WSi2(112) surface reaction HCN* → CH* + N* (tetragonal structure, Si-terminated slab, 12.1 at./nm² of preadsorbed N), slab cell with a surface area of 1.24 nm²
functional: harmonic transition-state theory on r²SCAN+rVV10//rev-vdW-DF2
remark: the same calculation in rev-vdW-DF2 missed its lab check on clean surfaces' barriers; the surface itself rearranges; the layer rearranges into a lower form than its reference; the layer has a lower arrangement that the search missed; the barrier may be too high, as the path starts above the reactants' lowest state; the saddle has no imaginary mode on a rigid slab; counts from the reactant's rearranged layer; the top may be too high, as its layer is in a higher form than the reactant's; may include a further rebuilding of the surface; a lower path, on which other bonds change too, may exist; the barrier may be too low, as DFT didn't follow the whole path
log10(kf/s⁻¹) at 200 °C: -7.6
log10(kf/s⁻¹) at 300 °C: -4.0
log10(kf/s⁻¹) at 400 °C: -1.5

the reaction AlH(N(CH3)2)* → AlH* + N(CH3)2* on Al/Cu-terminated θ-CuAl2(101)
functional: harmonic transition-state theory on optB88-vdW//rev-vdW-DF2
remark: the same calculation in rev-vdW-DF2 missed its lab check on barriers
log10(kf/s⁻¹) at 200 °C: 3.1
log10(kf/s⁻¹) at 300 °C: 4.9
log10(kf/s⁻¹) at 400 °C: 6.1
log10(k_rev/s⁻¹) at 300 °C, per site at unit coverages: 6.7

the reaction Ta(CH3)(NH3)Cl2* → Ta(CH3)(NH2)Cl2* + H* on N-terminated ε-TaN(10-11)
functional: harmonic transition-state theory on r²SCAN+rVV10//rev-vdW-DF2
remark: the same calculation in rev-vdW-DF2 missed its lab check on barriers
log10(kf/s⁻¹) at 200 °C: 4.6
log10(kf/s⁻¹) at 300 °C: 6.1
log10(kf/s⁻¹) at 400 °C: 7.2

SiFN(CH3)2* → N(CH3)2* + SiF* on the Si-terminated ZrSi2(021) surface (c < a < b)
functional: harmonic transition-state theory on RPBE//rev-vdW-DF2
log10(kf/s⁻¹) at 200 °C: 5.9
log10(kf/s⁻¹) at 300 °C: 7.1
log10(kf/s⁻¹) at 400 °C: 7.9
log10(k_rev/s⁻¹) at 300 °C, per site at unit coverages: 3.2

reaction RhCp(CO)2* → RhCp(CO)* + CO* on Rh(100)
functional: harmonic transition-state theory on rev-vdW-DF2
remark: this method missed its lab check on barriers; an adsorbate's ring lies on the surface, and has nearly left its metal
log10(kf/s⁻¹) at 200 °C: 11.5
log10(kf/s⁻¹) at 300 °C: 11.7
log10(kf/s⁻¹) at 400 °C: 11.9

reaction Al(Me-amd)I* → Al(Me-amd)* + I* on Al-terminated NiAl(100), Me-amd: N,N'-dimethylacetamidinate
functional: harmonic transition-state theory on rev-vdW-DF2
remark: this method missed its lab check on barriers
log10(kf/s⁻¹) at 200 °C: 8.2
log10(kf/s⁻¹) at 300 °C: 9.0
log10(kf/s⁻¹) at 400 °C: 9.6
log10(k_rev/s⁻¹) at 300 °C, per site at unit coverages: 6.9

SiHCl3* → SiHCl2* + Cl* step on Ni/Si-terminated NiSi(111) carrying 0.6 preadsorbed 1,4-diisopropyl-1,4-diazabutadiene (iPr-dad) ligands per nm², 1.54 nm² cell, iPr-dad: 1,4-diisopropyl-1,4-diazabutadiene
functional: harmonic transition-state theory on RPBE//rev-vdW-DF2
remark: the path may rise further; only an estimate, as no saddle converged; the reactant is unbound in this method, so this means little
log10(kf/s⁻¹) at 200 °C: 6.1
log10(kf/s⁻¹) at 300 °C: 7.1
log10(kf/s⁻¹) at 400 °C: 7.8

reaction Ru(PhEt)(chd)* → Ru(chd)* + PhEt* on Ru(10-15) precovered with 5.9 O per nm², 1.69 nm² cell, PhEt: ethylbenzene, chd: 1,3-cyclohexadiene
functional: harmonic transition-state theory on optB88-vdW//rev-vdW-DF2
remark: the same calculation in rev-vdW-DF2 missed its lab check on clean surfaces' barriers; a bond is so stretched that an adsorbate may be little more than its pieces; the layer rearranges into a higher form than its reference, and a lower one may exist; the search may have missed a lower arrangement of the layer; may be too fast, as any rise to the separated fragments isn't counted
log10(kf/s⁻¹) at 200 °C: 13.0
log10(kf/s⁻¹) at 300 °C: 13.1
log10(kf/s⁻¹) at 400 °C: 13.1

the reaction SiH3CH3* → SiH2CH3* + H* on Ni-terminated δ-Ni2Si(100) (axes b < a < c) precovered with 5.7 Cl per nm², 1.05 nm² cell
functional: harmonic transition-state theory on rev-vdW-DF2
remark: this method missed its lab check on clean surfaces' barriers; the saddle is mainly another motion than the bond's breaking
log10(kf/s⁻¹) at 200 °C: 9.7
log10(kf/s⁻¹) at 300 °C: 10.3
log10(kf/s⁻¹) at 400 °C: 10.8
log10 of the reactive sticking coefficient at 300 °C, neglecting site blocking by the layer: 0.0

the reaction CHCN* → CH* + CN* on Hf/N-terminated HfN(100)
functional: harmonic transition-state theory on rev-vdW-DF2
remark: this method missed its lab check on barriers; the barrier may be too low, as DFT didn't follow the whole path
log10(kf/s⁻¹) at 200 °C: -13.2
log10(kf/s⁻¹) at 300 °C: -8.6
log10(kf/s⁻¹) at 400 °C: -5.3
log10(k_rev/s⁻¹) at 300 °C, per site at unit coverages: 2.3

the reaction ZrHBr3* → ZrBr3* + H* on Al-terminated D023-ZrAl3(110)
functional: harmonic transition-state theory on RPBE//rev-vdW-DF2
log10(kf/s⁻¹) at 200 °C: 7.6
log10(kf/s⁻¹) at 300 °C: 8.6
log10(kf/s⁻¹) at 400 °C: 9.4
log10(k_rev/s⁻¹) at 300 °C, per site at unit coverages: 12.2

the reaction Ti(N(CH3)2)2Cl2* + SiCl3* → Ti(N(CH3)2)2Cl* + SiCl4* on Si-terminated C49-TiSi2(021) (axes a < c < b)
functional: harmonic transition-state theory on r²SCAN+rVV10//rev-vdW-DF2
remark: the same calculation in rev-vdW-DF2 missed its lab check on barriers; further bonds break past the saddle
base-10 logarithm of the per-site forward rate constant in s⁻¹ at 200 °C and unit coverages: -2.2
base-10 logarithm of the per-site forward rate constant in s⁻¹ at 300 °C and unit coverages: 0.5
base-10 logarithm of the per-site forward rate constant in s⁻¹ at 400 °C and unit coverages: 2.5
log10(k_rev/s⁻¹) at 300 °C, per site at unit coverages: 7.7